amorphous InGaZnO4, Ga atom (bonded to 4 O at 1.83 to 1.89 Å), defect-free, quenched sample 3 by HSE06 on r2SCAN geometries (remark: such values missed their lab check; a learned potential made the glass) -> quadrupole coupling C_Q of ⁷¹Ga 18.9 MHz